{"formula": "amorphous In-Ga-Zn oxide (In:Ga:Zn = 10:1:1)", "case": "O atom (neighbours In at 2.09 Å (which has 5 O), In at 2.15 Å (5 O), In at 2.18 Å (6 O)), defect-free, quenched sample 1, 1 eV broadening, energy scale calibrated to ZnO's measured peak", "xc": "r2SCAN with half a core hole", "remark": "such values missed their lab check; a learned potential made the glass", "O K-edge absorption onset at a cross section of 0.25 Mb [eV]": 531.05, "O K-edge XAS centroid (528–548 eV) [eV]": 538.31, "O K-edge XANES peak energy (peak 1 of 2) [eV]": 533.1, "O K-edge NEXAFS peak energy (2nd peak out of 2) [eV]": 539.8}
{"formula": "amorphous Ga-Zn oxide (Ga:Zn = 1:1)", "case": "O atom (neighbours Ga at 1.90 Å (which has 4 O), Zn at 2.01 Å (4 O), Zn at 2.07 Å (4 O), Ga at 2.11 Å (5 O)), defect-free, quenched sample 2, 1 eV broadening, energy scale calibrated to ZnO's measured peak", "xc": "LAK with a full core hole on r2SCAN geometries", "remark": "such values missed their lab check; a learned potential made the glass", "O K-edge absorption onset at a cross section of 0.25 Mb [eV]": 532.59, "O K-edge XAS centroid (528–548 eV) [eV]": 538.53, "O K-edge XANES peak energy (peak 1 of 2) [eV]": 534.8, "O K-edge NEXAFS peak energy (2nd peak out of 2) [eV]": 537.2}
{"formula": "amorphous In-Ga-Zn oxide (In:Ga:Zn = 1:4:1)", "case": "O atom (of a hydroxyl; neighbours Ga at 1.93 Å (which has 4 O), Ga at 1.98 Å (5 O); H at 1.003 Å; 1.0 Å from the defect) at interstitial H (charge +1; as a hydroxyl; nearest metals Ga at 2.3 Å, Ga at 2.4 Å, Ga at 2.7 Å, Ga at 3.0 Å and Ga at 3.0 Å), 1 eV broadening, energy scale calibrated to ZnO's measured peak", "xc": "LAK with a full core hole on r2SCAN geometries", "remark": "such values missed their lab check; a learned potential made the glass", "O K-edge absorption onset at a cross section of 0.25 Mb [eV]": 533.97, "O K-edge XAS centroid (528–548 eV) [eV]": 539.60, "O K-edge XANES peak energy (peak 1 of 3) [eV]": 535.4, "O K-edge NEXAFS peak energy (2nd peak out of 3) [eV]": 538.8, "O K-edge XANES peak position (peak 3 of 3) [eV]": 540.5}
{"formula": "amorphous InGaZnO4 (cooled at 270 K/ps)", "case": "O atom (neighbours Ga at 1.92 Å (which has 5 O), Zn at 1.98 Å (5 O), In at 2.08 Å (6 O)), defect-free, quenched sample 8, 1 eV broadening, energy scale calibrated to ZnO's measured peak", "xc": "r2SCAN with half a core hole", "remark": "such values missed their lab check; a learned potential made the glass", "O K-edge absorption onset at a cross section of 0.25 Mb [eV]": 531.68, "O K-edge XAS centroid (528–548 eV) [eV]": 538.73, "O K-edge XANES peak energy (peak 1 of 4) [eV]": 533.7, "O K-edge NEXAFS peak energy (2nd peak out of 4) [eV]": 537.2, "O K-edge XANES peak position (peak 3 of 4) [eV]": 538.7, "O K-edge XANES peak energy (peak 4 of 4) [eV]": 541.0}
{"formula": "amorphous In-Ga-Zn oxide (In:Ga:Zn = 1:3:6)", "case": "O atom (neighbours Ga at 1.87 Å (which has 4 O), Zn at 1.96 Å (4 O), Zn at 2.03 Å (4 O), Zn at 2.04 Å (4 O)), defect-free, quenched sample 7, 1 eV broadening, energy scale calibrated to ZnO's measured peak", "xc": "LAK with a full core hole on r2SCAN geometries", "remark": "such values missed their lab check; a learned potential made the glass", "O K-edge absorption onset at a cross section of 0.25 Mb [eV]": 532.42, "O K-edge XAS centroid (528–548 eV) [eV]": 538.86, "O K-edge XANES peak energy (peak 1 of 4) [eV]": 534.5, "O K-edge NEXAFS peak energy (2nd peak out of 4) [eV]": 537.4, "O K-edge XANES peak position (peak 3 of 4) [eV]": 544.0, "O K-edge XANES peak energy (peak 4 of 4) [eV]": 547.4}
{"formula": "amorphous Ga-Zn mixed oxide with a molar Ga-to-Zn ratio of 1:5", "case": "O atom (neighbours Ga at 1.81 Å (which has 4 O), Zn at 1.93 Å (4 O), Zn at 1.96 Å (4 O)), quenched, defect-free, sample ID 4, 1 eV broadening applied, energy calibrant: measured ZnO peak", "xc": "r2SCAN with a full core hole", "remark": "such values missed their lab check; a learned potential made the glass", "O K-edge absorption onset at a cross section of 0.25 Mb [eV]": 532.20, "O K-edge XAS centroid (528–548 eV) [eV]": 538.73, "O K-edge XANES peak energy (peak 1 of 3) [eV]": 534.3, "O K-edge NEXAFS peak energy (2nd peak out of 3) [eV]": 537.4, "O K-edge XANES peak position (peak 3 of 3) [eV]": 544.8}
{"formula": "a-InGaZnO (In:Ga:Zn = 2:1:1)", "case": "O atom (neighbours Ga at 1.91 Å (which has 4 O), Zn at 1.96 Å (4 O), In at 2.24 Å (6 O), In at 2.33 Å (6 O); 2.3 Å from the defect) at an O vacancy (charge +2; the missing O was bonded to 1 In and 2 Ga; nearest metals In at 2.0 Å, Ga at 2.6 Å, Ga at 2.7 Å, Zn at 3.1 Å and Zn at 3.3 Å), smeared by 1 eV, energy axis anchored to the peak position measured for ZnO", "xc": "r2SCAN with a full core hole", "remark": "such values missed their lab check; a learned potential made the glass", "O K-edge absorption onset at a cross section of 0.25 Mb [eV]": 531.59, "O K-edge XAS centroid (528–548 eV) [eV]": 538.64, "O K-edge XANES peak energy (peak 1 of 4) [eV]": 533.1, "O K-edge NEXAFS peak energy (2nd peak out of 4) [eV]": 538.9, "O K-edge XANES peak position (peak 3 of 4) [eV]": 541.3, "O K-edge XANES peak energy (peak 4 of 4) [eV]": 545.9}
{"formula": "a-InGaZnO (In:Ga:Zn = 4:1:1)", "case": "O atom (neighbours Zn at 1.99 Å (which has 4 O), In at 2.14 Å (5 O), In at 2.23 Å (6 O), In at 2.34 Å (6 O)), quenched, defect-free, sample ID 6, 1 eV broadening applied, energy calibrant: measured ZnO peak", "xc": "LAK with a full core hole on r2SCAN geometries", "remark": "such values missed their lab check; a learned potential made the glass", "O K-edge absorption onset at a cross section of 0.25 Mb [eV]": 531.42, "O K-edge XAS centroid (528–548 eV) [eV]": 538.02, "O K-edge XANES peak energy (peak 1 of 4) [eV]": 533.2, "O K-edge NEXAFS peak energy (2nd peak out of 4) [eV]": 536.8, "O K-edge XANES peak position (peak 3 of 4) [eV]": 539.0, "O K-edge XANES peak energy (peak 4 of 4) [eV]": 544.5}
{"formula": "amorphous Ga-Zn mixed oxide with a molar Ga-to-Zn ratio of 5:1", "case": "O atom (neighbours Ga at 1.84 Å (which has 4 O), Ga at 1.84 Å (4 O), Zn at 2.06 Å (4 O); 2.35 Å from the defect) at an O vacancy (charge +2; the missing O was bonded to 3 Ga and 1 Zn; nearest metals Zn at 2.3 Å, Ga at 2.4 Å, Ga at 2.5 Å, Ga at 2.6 Å and Ga at 3.2 Å), smeared by 1 eV, energy axis anchored to the peak position measured for ZnO", "xc": "LAK with a full core hole on r2SCAN geometries", "remark": "such values missed their lab check; a learned potential made the glass; includes a lasting rearrangement of the glass", "O K-edge absorption onset at a cross section of 0.25 Mb [eV]": 532.50, "O K-edge XAS centroid (528–548 eV) [eV]": 538.54, "O K-edge XANES peak energy (peak 1 of 3) [eV]": 534.2, "O K-edge NEXAFS peak energy (2nd peak out of 3) [eV]": 537.6, "O K-edge XANES peak position (peak 3 of 3) [eV]": 543.2}
{"formula": "amorphous In-Ga mixed oxide with a molar In-to-Ga ratio of 2:1", "case": "O atom (of a hydroxyl; neighbours Ga at 1.98 Å (which has 5 O), Ga at 2.10 Å (5 O), In at 2.14 Å (6 O); H at 1.005 Å; 1.01 Å from the defect) at interstitial H (charge +1; as a hydroxyl; nearest metals Ga at 2.5 Å, Ga at 2.6 Å, In at 2.7 Å, In at 2.8 Å and In at 2.9 Å), smeared by 1 eV, energy axis anchored to the peak position measured for ZnO", "xc": "r2SCAN with a full core hole", "remark": "such values missed their lab check; a learned potential made the glass", "O K-edge absorption onset at a cross section of 0.25 Mb [eV]": 533.94, "O K-edge XAS centroid (528–548 eV) [eV]": 539.99, "O K-edge XANES peak energy (peak 1 of 3) [eV]": 535.6, "O K-edge NEXAFS peak energy (2nd peak out of 3) [eV]": 538.5, "O K-edge XANES peak position (peak 3 of 3) [eV]": 541.4}
{"formula": "a-Ga2O3", "case": "O atom (neighbours Ga at 1.82 Å (which has 4 O), Ga at 1.97 Å (6 O), Ga at 1.98 Å (5 O)), quenched, defect-free, sample ID 5, 1 eV broadening applied, energy calibrant: measured ZnO peak", "xc": "LAK with a full core hole on r2SCAN geometries", "remark": "such values missed their lab check; a learned potential made the glass", "O K-edge absorption onset at a cross section of 0.25 Mb [eV]": 532.55, "O K-edge XAS centroid (528–548 eV) [eV]": 538.92, "O K-edge XANES peak energy (peak 1 of 4) [eV]": 534.9, "O K-edge NEXAFS peak energy (2nd peak out of 4) [eV]": 539.6, "O K-edge XANES peak position (peak 3 of 4) [eV]": 542.0, "O K-edge XANES peak energy (peak 4 of 4) [eV]": 546.8}
{"formula": "amorphous In-Zn mixed oxide with a molar In-to-Zn ratio of 1:5", "case": "O atom (of those within 4 Å) whose 1s level changes most at an O vacancy (charge 0)", "xc": "LAK with a full core hole on r2SCAN geometries", "remark": "such values missed their lab check; a learned potential made the glass; some sites may ionize in a larger cell; some sites include a lasting rearrangement of the glass", "mean O K-edge absorption onset over 24 sites (cross-section threshold 0.25 Mb, 1 eV broadening, calibrated to the measured ZnO peak) [eV]": 531.49, "O K-edge XANES onset energy (minimum across 24 sites, 0.25 Mb cross-section criterion, 1 eV broadening, energy scale aligned with the measured ZnO peak) [eV]": 530.36, "upper end of the range of oxygen K-edge onsets across 24 sites (defined at 0.25 Mb, 1 eV spectral broadening, energy axis calibrated with the measured ZnO peak) [eV]": 532.08, "1σ spread in the O K-edge onset energy across 24 sites [eV]": 0.45, "O K-edge absorption onset averaged over the 9 sites bonded to 1 In and 3 Zn (0.25 Mb threshold, 1 eV broadening, calibrated to the measured ZnO peak) [eV]": 531.46, "site-averaged O K-edge XANES onset energy (8 sites with 4 Zn nearest neighbors, 0.25 Mb cross-section criterion, 1 eV broadening, energy scale aligned with the measured ZnO peak) [eV]": 531.68}
{"formula": "amorphous In-Zn mixed oxide with a molar In-to-Zn ratio of 1:3", "case": "O atom (of a hydroxyl; neighbours Zn at 2.06 Å (which has 4 O), Zn at 2.07 Å (4 O), Zn at 2.12 Å (4 O); H at 0.972 Å; 0.97 Å from the defect) at interstitial H (charge +1; as a hydroxyl; nearest metals Zn at 2.3 Å, Zn at 2.4 Å, Zn at 2.5 Å, Zn at 2.8 Å and In at 3.3 Å), smeared by 1 eV, energy axis anchored to the peak position measured for ZnO", "xc": "r2SCAN with a full core hole", "remark": "such values missed their lab check; a learned potential made the glass; includes a lasting rearrangement of the glass", "O K-edge absorption onset at a cross section of 0.25 Mb [eV]": 533.42, "O K-edge XAS centroid (528–548 eV) [eV]": 539.22, "O K-edge XANES peak energy (peak 1 of 3) [eV]": 535.5, "O K-edge NEXAFS peak energy (2nd peak out of 3) [eV]": 539.0, "O K-edge XANES peak position (peak 3 of 3) [eV]": 544.9}
{"formula": "amorphous In-Zn mixed oxide with a molar In-to-Zn ratio of 2:1", "case": "O atom (neighbours Zn at 1.88 Å (which has 3 O), In at 2.04 Å (6 O), In at 2.13 Å (5 O)), quenched, defect-free, sample ID 6, 1 eV broadening applied, energy calibrant: measured ZnO peak", "xc": "r2SCAN with half a core hole", "remark": "such values missed their lab check; a learned potential made the glass", "O K-edge absorption onset at a cross section of 0.25 Mb [eV]": 531.11, "O K-edge XAS centroid (528–548 eV) [eV]": 538.51, "O K-edge XANES peak energy (peak 1 of 3) [eV]": 533.3, "O K-edge NEXAFS peak energy (2nd peak out of 3) [eV]": 537.0, "O K-edge XANES peak position (peak 3 of 3) [eV]": 540.4}
{"formula": "amorphous In-Ga mixed oxide with a molar In-to-Ga ratio of 1:5", "case": "O atom (neighbours Ga at 1.89 Å (which has 4 O), Ga at 1.95 Å (5 O), In at 2.31 Å (6 O), In at 2.57 Å (6 O)), quenched, defect-free, sample ID 7, 1 eV broadening applied, energy calibrant: measured ZnO peak", "xc": "r2SCAN with half a core hole", "remark": "such values missed their lab check; a learned potential made the glass", "O K-edge absorption onset at a cross section of 0.25 Mb [eV]": 532.23, "O K-edge XAS centroid (528–548 eV) [eV]": 538.86, "O K-edge XANES peak energy (peak 1 of 3) [eV]": 533.8, "O K-edge NEXAFS peak energy (2nd peak out of 3) [eV]": 540.4, "O K-edge XANES peak position (peak 3 of 3) [eV]": 544.7}
{"formula": "amorphous Ga-Zn oxide (Ga:Zn = 2:1)", "case": "O atom (neighbours Ga at 1.89 Å (which has 4 O), Ga at 1.91 Å (4 O), Ga at 1.96 Å (5 O); 2.47 Å from the defect) at an O vacancy (charge +2; the missing O was bonded to 3 Ga; nearest metals Ga at 2.2 Å, Ga at 2.2 Å, Ga at 2.8 Å, Ga at 3.3 Å and Zn at 3.4 Å), 1 eV broadening, energy scale calibrated to ZnO's measured peak", "xc": "r2SCAN with half a core hole", "remark": "such values missed their lab check; a learned potential made the glass; includes a lasting rearrangement of the glass", "O K-edge absorption onset at a cross section of 0.25 Mb [eV]": 532.09, "O K-edge XAS centroid (528–548 eV) [eV]": 539.45, "O K-edge XANES peak energy (peak 1 of 3) [eV]": 534.6, "O K-edge NEXAFS peak energy (2nd peak out of 3) [eV]": 538.1, "O K-edge XANES peak position (peak 3 of 3) [eV]": 542.2}
{"formula": "amorphous Ga-Zn oxide (Ga:Zn = 1:2)", "case": "O atom (neighbours Zn at 1.84 Å (which has 3 O), Zn at 1.98 Å (4 O), Zn at 2.00 Å (4 O), Zn at 2.02 Å (4 O); 3.3 Å from the defect) at an O vacancy (charge +2; the missing O was bonded to 4 Zn; nearest metals Zn at 2.4 Å, Zn at 2.5 Å, Zn at 2.7 Å, Zn at 2.8 Å and Zn at 3.2 Å), 1 eV broadening, energy scale calibrated to ZnO's measured peak", "xc": "r2SCAN with a full core hole", "remark": "such values missed their lab check; a learned potential made the glass", "O K-edge absorption onset at a cross section of 0.25 Mb [eV]": 531.88, "O K-edge XAS centroid (528–548 eV) [eV]": 538.87, "O K-edge XANES peak energy (peak 1 of 3) [eV]": 533.6, "O K-edge NEXAFS peak energy (2nd peak out of 3) [eV]": 536.2, "O K-edge XANES peak position (peak 3 of 3) [eV]": 544.9}
{"formula": "a-InGaZnO (In:Ga:Zn = 2:3:1)", "case": "O atom (neighbours Ga at 1.83 Å (which has 4 O), Ga at 1.84 Å (4 O), Zn at 2.35 Å (5 O), In at 2.37 Å (6 O)), quenched, defect-free, sample ID 1, 1 eV broadening applied, energy calibrant: measured ZnO peak", "xc": "LAK with a full core hole on r2SCAN geometries", "remark": "such values missed their lab check; a learned potential made the glass", "O K-edge absorption onset at a cross section of 0.25 Mb [eV]": 532.61, "O K-edge XAS centroid (528–548 eV) [eV]": 538.47, "O K-edge XANES peak energy (peak 1 of 3) [eV]": 534.8, "O K-edge NEXAFS peak energy (2nd peak out of 3) [eV]": 538.0, "O K-edge XANES peak position (peak 3 of 3) [eV]": 540.4}
{"formula": "amorphous In-Zn mixed oxide with a molar In-to-Zn ratio of 5:1", "case": "O atom (neighbours In at 2.09 Å (which has 5 O), In at 2.10 Å (6 O), In at 2.13 Å (5 O)), quenched, defect-free, sample ID 6, 1 eV broadening applied, energy calibrant: measured ZnO peak", "xc": "r2SCAN with half a core hole", "remark": "such values missed their lab check; a learned potential made the glass", "O K-edge absorption onset at a cross section of 0.25 Mb [eV]": 531.10, "O K-edge XAS centroid (528–548 eV) [eV]": 538.29, "O K-edge XANES peak energy (peak 1 of 3) [eV]": 533.7, "O K-edge NEXAFS peak energy (2nd peak out of 3) [eV]": 536.7, "O K-edge XANES peak position (peak 3 of 3) [eV]": 539.9}
{"formula": "amorphous In-Ga mixed oxide with a molar In-to-Ga ratio of 1:2", "case": "O atom (neighbours Ga at 1.81 Å (which has 5 O), Ga at 1.87 Å (5 O), In at 2.05 Å (7 O)), quenched, defect-free, sample ID 1, 1 eV broadening applied, energy calibrant: measured ZnO peak", "xc": "r2SCAN with a full core hole", "remark": "such values missed their lab check; a learned potential made the glass", "O K-edge absorption onset at a cross section of 0.25 Mb [eV]": 532.50, "O K-edge XAS centroid (528–548 eV) [eV]": 539.11, "O K-edge XANES peak energy (peak 1 of 3) [eV]": 534.7, "O K-edge NEXAFS peak energy (2nd peak out of 3) [eV]": 538.6, "O K-edge XANES peak position (peak 3 of 3) [eV]": 540.8}
{"formula": "a-InGaZnO (In:Ga:Zn = 5:1:3)", "case": "O atom (neighbours In at 2.07 Å (which has 5 O), In at 2.10 Å (5 O), In at 2.18 Å (5 O), In at 2.46 Å (6 O)), quenched, defect-free, sample ID 5, 1 eV broadening applied, energy calibrant: measured ZnO peak", "xc": "r2SCAN with a full core hole", "remark": "such values missed their lab check; a learned potential made the glass", "O K-edge absorption onset at a cross section of 0.25 Mb [eV]": 531.47, "O K-edge XAS centroid (528–548 eV) [eV]": 538.25, "O K-edge XANES peak energy (peak 1 of 2) [eV]": 533.0, "O K-edge NEXAFS peak energy (2nd peak out of 2) [eV]": 537.5}
{"formula": "a-InGaZnO (In:Ga:Zn = 1:3:2)", "case": "O atom (neighbours Ga at 1.79 Å (which has 4 O), Ga at 1.86 Å (4 O), Ga at 2.02 Å (5 O)), quenched, defect-free, sample ID 6, 1 eV broadening applied, energy calibrant: measured ZnO peak", "xc": "r2SCAN with half a core hole", "remark": "such values missed their lab check; a learned potential made the glass", "O K-edge absorption onset at a cross section of 0.25 Mb [eV]": 533.18, "O K-edge XAS centroid (528–548 eV) [eV]": 539.30, "O K-edge XANES peak energy (peak 1 of 2) [eV]": 535.4, "O K-edge NEXAFS peak energy (2nd peak out of 2) [eV]": 541.6}
{"formula": "a-InGaZnO (In:Ga:Zn = 3:1:2)", "case": "O atom (neighbours Ga at 1.92 Å (which has 5 O), Zn at 2.07 Å (4 O), In at 2.14 Å (5 O), Zn at 2.22 Å (5 O)), quenched, defect-free, sample ID 6, 1 eV broadening applied, energy calibrant: measured ZnO peak", "xc": "r2SCAN with half a core hole", "remark": "such values missed their lab check; a learned potential made the glass", "O K-edge absorption onset at a cross section of 0.25 Mb [eV]": 531.81, "O K-edge XAS centroid (528–548 eV) [eV]": 538.41, "O K-edge XANES peak energy (peak 1 of 3) [eV]": 535.3, "O K-edge NEXAFS peak energy (2nd peak out of 3) [eV]": 539.6, "O K-edge XANES peak position (peak 3 of 3) [eV]": 545.9}
{"formula": "a-InGaZnO (In:Ga:Zn = 2:1:2)", "case": "O atom (neighbours Zn at 1.99 Å (which has 4 O), In at 2.06 Å (5 O), In at 2.14 Å (6 O)), quenched, defect-free, sample ID 4, 1 eV broadening applied, energy calibrant: measured ZnO peak", "xc": "r2SCAN with a full core hole", "remark": "such values missed their lab check; a learned potential made the glass", "O K-edge absorption onset at a cross section of 0.25 Mb [eV]": 531.07, "O K-edge XAS centroid (528–548 eV) [eV]": 538.19, "O K-edge XANES peak energy (peak 1 of 4) [eV]": 532.3, "O K-edge NEXAFS peak energy (2nd peak out of 4) [eV]": 534.8, "O K-edge XANES peak position (peak 3 of 4) [eV]": 538.6, "O K-edge XANES peak energy (peak 4 of 4) [eV]": 542.7}
{"formula": "a-InGaZnO (In:Ga:Zn = 1:2:1)", "case": "O atom (neighbours Ga at 1.88 Å (which has 4 O), In at 2.07 Å (4 O), Zn at 2.09 Å (4 O), Ga at 2.11 Å (5 O); 2.47 Å from the defect) at an O vacancy (charge +2; the missing O was bonded to 2 In, 1 Ga and 1 Zn; nearest metals Ga at 2.1 Å, In at 2.3 Å, Zn at 2.6 Å, In at 3.1 Å and Zn at 3.3 Å), smeared by 1 eV, energy axis anchored to the peak position measured for ZnO", "xc": "LAK with a full core hole on r2SCAN geometries", "remark": "such values missed their lab check; a learned potential made the glass", "O K-edge absorption onset at a cross section of 0.25 Mb [eV]": 532.02, "O K-edge XAS centroid (528–548 eV) [eV]": 538.59, "O K-edge XANES peak energy (peak 1 of 3) [eV]": 535.4, "O K-edge NEXAFS peak energy (2nd peak out of 3) [eV]": 541.0, "O K-edge XANES peak position (peak 3 of 3) [eV]": 545.5}
{"formula": "a-In2O3", "case": "O atom (neighbours In at 2.07 Å (which has 6 O), In at 2.16 Å (6 O), In at 2.19 Å (6 O), In at 2.28 Å (7 O)), quenched, defect-free, sample ID 6, 1 eV broadening applied, energy calibrant: measured ZnO peak", "xc": "LAK with a full core hole on r2SCAN geometries", "remark": "such values missed their lab check; a learned potential made the glass", "O K-edge absorption onset at a cross section of 0.25 Mb [eV]": 532.05, "O K-edge XAS centroid (528–548 eV) [eV]": 538.27, "O K-edge XANES peak energy (peak 1 of 2) [eV]": 533.8, "O K-edge NEXAFS peak energy (2nd peak out of 2) [eV]": 539.2}
{"formula": "a-InGaZnO (In:Ga:Zn = 1:1:4)", "case": "O atom (of a hydroxyl; neighbours Zn at 2.03 Å (which has 4 O), Zn at 2.12 Å (5 O), In at 2.14 Å (5 O); H at 0.995 Å; 1.0 Å from the defect) at interstitial H (charge +1; as a hydroxyl; nearest metals Zn at 2.4 Å, Zn at 2.4 Å, Zn at 2.4 Å, Zn at 2.6 Å and In at 2.7 Å), smeared by 1 eV, energy axis anchored to the peak position measured for ZnO", "xc": "LAK with a full core hole on r2SCAN geometries", "remark": "such values missed their lab check; a learned potential made the glass; includes a lasting rearrangement of the glass", "O K-edge absorption onset at a cross section of 0.25 Mb [eV]": 533.33, "O K-edge XAS centroid (528–548 eV) [eV]": 539.86, "O K-edge XANES peak energy (peak 1 of 3) [eV]": 536.9, "O K-edge NEXAFS peak energy (2nd peak out of 3) [eV]": 540.8, "O K-edge XANES peak position (peak 3 of 3) [eV]": 545.7}